monoclinic CaCdTeO₅ (space group C2, monoclinic)
functional: r²SCAN
ΔEf: -1.81 eV per atom

monoclinic Mg₇Ga₈SnSe₁₂S₈ (space group Pc, monoclinic)
functional: HSE06+D3
ΔEf: -1.06 eV per atom

GdBi17Te17Se18S (space group Cm)
functional: r2SCAN+rVV10
ΔEf: -0.35 eV per atom

orthorhombic Sr₄La₁₂Ni₁₆Sn₂₉Sb₃ (space group Cmm2, orthorhombic)
functional: GGA-PBEsol
ΔEf: -0.66 eV per atom

trigonal LiW₄Si₉P₁₅ (space group P-3m1, trigonal), ISPIN = 1
functional: r2SCAN+rVV10
ΔEf: -0.28 eV per atom

orthorhombic Y₂MgTe₄ (space group Pnma, orthorhombic)
functional: r2SCAN+rVV10
ΔEf: -1.46 eV per atom

cubic HfIrZn₂ (space group Fm-3m, cubic)
functional: r²SCAN
ΔEf: -0.44 eV per atom

Ca2MgWO6 (space group R3)
functional: HSE
ΔEf: -2.78 eV per atom